First-principles data

At the DFT (LDA) level, a (0001)-oriented surface of β-Si3N4 (P6_3/m) (film thickness 4.4 Å) shows an ionization potential of 6.1 eV.